PET-OMat-S (machine-learned potential) run on BaSr2S3 in P-3m1, neutral Ba-on-Sr antisite, 24-atom cell, from the pure elements finished: ΔE_f = 0.2 eV
r2SCAN+SOC run on tetragonal AuPt2La2 in P4/mbm, neutral V_{La} center, pure-element reservoirs, 30-atom supercell (remark: doubtful: it includes the strain energy of another functional's geometry) finished: ΔE_f = 4.1 eV
MS-PBEl run on hexagonal CuNiSrSi in P-6m2, neutral O_{i} center, pure-element reservoirs, 32-atom supercell (remark: doubtful: it includes the strain energy of another functional's geometry) finished: ΔE_f = -3.6 eV
PET-OMat-S (machine-learned potential) run on tetragonal Ni3RuY4 in P4/mmm, neutral Ru_{Ni} center (site 1 of 2), pure-element reservoirs, 32-atom supercell finished: ΔE_f = 0.1 eV
MACE-MPA-0 (machine-learned potential) run on trigonal Ta2CN in P-3m1, neutral V_{C} center, pure-element reservoirs, 32-atom supercell finished: ΔE_f = 1.4 eV
r2SCAN+rVV10 run on tetragonal Cr2CaBa2O6 in I4/mmm, neutral V_{Cr} center, pure-element reservoirs, 44-atom supercell (remark: doubtful: it includes the strain energy of another functional's geometry) finished: ΔE_f = 3.3 eV
HSE06 run on tetragonal AlNiTi2 in P4/mmm, neutral V_{Ni} center, pure-element reservoirs, 32-atom supercell (remark: doubtful: it includes the strain energy of another functional's geometry) finished: ΔE_f = 1.7 eV
PBEsol run on Ca4Ag3Ge in R-3m, neutral Ca vacancy (8-fold site), 32-atom cell, from the pure elements finished: ΔE_f = 1.6 eV
optB88-vdW run on Si7C5Ge2 in Imm2, neutral Si interstitial, 28-atom cell, from the pure elements (remark: doubtful: it includes the strain energy of another functional's geometry) finished: ΔE_f = 3.4 eV
HSE06 run on hexagonal SnNb4C2S in P-6m2, neutral V_{Sn} center, pure-element reservoirs, 32-atom supercell (remark: doubtful: it includes the strain energy of another functional's geometry) finished: ΔE_f = 1.7 eV
HSE06 run on tetragonal Ga6IrBa in P4/mmm, neutral V_{Ga} center (next to 5 Ga), pure-element reservoirs, 32-atom supercell (remark: doubtful: it includes the strain energy of another functional's geometry) finished: ΔE_f = 1.3 eV
PET-MAD-S 1.6 (machine-learned potential) run on monoclinic Nb2Ta2As5P3 in Cm, neutral V_{P} center (next to 3 As, 3 Nb and 2 Ta), pure-element reservoirs, 36-atom supercell finished: ΔE_f = 2.5 eV
r2SCAN+SOC run on tetragonal In5PtZr in P4/mmm, neutral In_{i} center, pure-element reservoirs, 28-atom supercell (remark: doubtful: it includes the strain energy of another functional's geometry) finished: ΔE_f = 2.4 eV
vdW-DF2 run on triclinic GaBa2AsO in P-1, neutral V_{Ga} center, pure-element reservoirs, 30-atom supercell (remark: doubtful: it includes the strain energy of another functional's geometry) finished: ΔE_f = 1.0 eV
PET-OMat-S (machine-learned potential) run on La2SeSTe4, neutral V_{Se} center in a sheet, pure-element reservoirs, 32-atom supercell finished: ΔE_f = 3.0 eV
r2SCAN+SOC run on tetragonal Pt12WMg3 in P4/mmm, neutral V_{Pt} center (site 2 of 5), pure-element reservoirs, 32-atom supercell finished: ΔE_f = 1.6 eV